First-principles data

[our DFT code (PBE-D3)] B(C(C(F)(F)F)C(F)(F)F)Cl2, 200 °C: transition state energy E_TS on the oxide surface = 0.09 eV, surface reaction energy on oxide = -0.64 eV, log₁₀(selectivity for oxide) = -3.08
[B3LYP-D3(BJ)] SiMe3(NHtBu), 150 °C: transition state energy E_TS on the oxide surface = 0.42 eV, surface reaction energy on oxide = -0.84 eV
[PySCF (B3LYP, small basis)] SnEt2(NMe2)2, 200 °C: transition state energy E_TS on the oxide surface = -0.47 eV, surface reaction energy on oxide = -0.75 eV, log₁₀(selectivity for oxide) = 10.2, log₁₀ of the exposure needed for conformal coating of the hole (Pa·s) = 1.52
[PySCF (B3LYP, small basis)] GeMe3(OMe), 200 °C: transition state energy E_TS on the oxide surface = 0.80 eV, surface reaction energy on oxide = -0.23 eV, log₁₀(selectivity for oxide) = 7.66, log₁₀ θ (slower surface) = -7.18
[PySCF (B3LYP, small basis)] GeH2[N(CH3)2]2 precursor at 100 °C: transition state energy E_TS on the oxide surface = 0.20 eV, surface reaction energy on oxide = -0.50 eV, log₁₀(selectivity for oxide) = 9.24, log₁₀ θ (slower surface) = -8.75
[PySCF (B3LYP, small basis)] Me3SiN(CC(F)(F)F)2 at 375 °C: transition state energy E_TS on the oxide surface = 1.18 eV, surface reaction energy on oxide = -0.73 eV, log₁₀ θ (slower surface) = -1.83
[B3LYP-D3(BJ)] MeSiH2(NMe2) at a temperature of 300 °C: transition state energy E_TS on the oxide surface = 0.19 eV, surface reaction energy on oxide = -0.70 eV
[B3LYP-D3(BJ)] SiH2(NMe2)(NEt2), 120 °C: transition state energy E_TS on the oxide surface = 0.16 eV, surface reaction energy on oxide = -0.73 eV
[B3LYP-D3(BJ)] B(CC(F)(F)F)Cl₂ at 100 °C: transition state energy E_TS on the oxide surface = 0.22 eV, surface reaction energy on oxide = -0.74 eV
[B3LYP-D3(BJ)] SiH₃N(CC(F)(F)F)₂ at 200 °C: transition state energy E_TS on the oxide surface = 0.76 eV, surface reaction energy on oxide = -0.65 eV
[PySCF (B3LYP, small basis)] dimethyltin diethylamide dimethylamide at a temperature of 200 °C: transition state energy E_TS on the oxide surface = -0.39 eV, surface reaction energy on oxide = -0.86 eV, log₁₀(selectivity for oxide) = 9.65, log₁₀ of the exposure needed for conformal coating of the hole (Pa·s) = 1.52